Simulation summary

| Crystal | Space group | Theory | Remark | Magnetic moment per atom [Bohr magnetons per atom] | lab value |
|---|---|---|---|---|---|
| Nb2BP | #194 | DFT-r2SCAN | - | 0.00 | - |
| BaRh2GeAs | #107 | DFT-r2SCAN | - | 0.00 | - |
| Th2Ni2I | #194 | r2SCAN+rVV10 | - | 0.00 | - |
| Cs2NaLiF4 | #38 | r2SCAN0 | - | 0.00 | - |
| TlTa2O4F3 | #140 | r2SCAN+rVV10 | - | 0.00 | - |
| BiAsTeSe2 | #14 | r2SCAN+D4 | - | 0.00 | - |
| NaSr2ReO6 | #14 | DFT-r2SCAN | - | 0.00 | - |
| Gd3RhPt2Sn3 | #189 | DFT-PBE | - | 0.00 | - |
| cubic Cs3Sb | - | HSEsol | - | 0.00 | - |
| Cr3P | #223 | DFT-PBE | - | 0.00 | - |
| KSrAlH6 | #216 | DFT-r2SCAN | - | 0.00 | - |
| Y5Ir2 | #15 | DFT-r2SCAN | - | 0.00 | - |
| NiPtF6 | #163 | DFT-PBE | - | 0.25 | NiPtF6 (LiSbF6 type, R-3): saturation moment per atom = 0.136 μB (4.2 K, magnetization vs 1/H) |
| Rb2TcCl6 | #225 | r2SCAN+rVV10 | - | 0.00 | - |
| MgMn3CrO8 | #8 | r2SCAN+U | the magnetic order is undecided | 0.00 | - |
| Mg3Au | P63/mmc | DFT-PBEsol | - | 0.00 | - |
| MgTiNi2Sb2 | #115 | DFT-PBE | - | 0.00 | - |
| U4Os7Si6 | #229 | DFT-PBE | - | 0.14 | - |
| HoTa4C5 | #166 | DFT-PBE | 4f moments left out | 0.00 | - |
| CdMn4Fe3O12 | #204 | DFT-r2SCAN | - | 0.00 | - |
| K2AgCrF6 | #225 | r2SCAN+U | the magnetic order is undecided | 0.00 | - |
| Gd2BeO4 | #36 | DFT-r2SCAN | - | 0.00 | - |
| Ni2PdO3 | P-3m1 | r2SCAN+U | - | 0.00 | - |
| NbMnRh2 | #225 | DFT-r2SCAN | - | 1.28 | - |